Simulation summary

| Crystal | Case | Method | Remark | log k (base 10, s⁻¹), 400 °C | log k (base 10, s⁻¹), 600 °C | log k (base 10, s⁻¹), 800 °C | log k (base 10, s⁻¹), 1000 °C |
|---|---|---|---|---|---|---|---|
| otherwise H-covered Si(001)-2×1 with rebonded SB steps | reaction SiH2Cl* + H* → SiH2* + HCl(g) (elimination from an adsorbed fragment; the group's Cl leaves with the other site's H, and its Si atom bonds to that site) at two neighbouring rebonded atoms at a step's foot (Si-SiH2Cl and Si-H), 4.73 nm² cell | transition-state theory on rev-vdW-DF2//r2SCAN+rVV10 | not checked against measurements | -6.0 | -1.6 | 1.1 | 3.0 |